First-principles data

Task: estimate the DFT-HSE06 result for N-decorated O vacancy near the interface of amorphous Al2O3 on amorphous InGa3Zn2O8 (2.6 Å into the amorphous InGa3Zn2O8 from interface 1) (remark: one site in one model; includes a wider rearrangement of the stack; this method missed its lab check).
Answer: (+2/+1) charge transition level above the VBM of amorphous InGa3Zn2O8 1.22 eV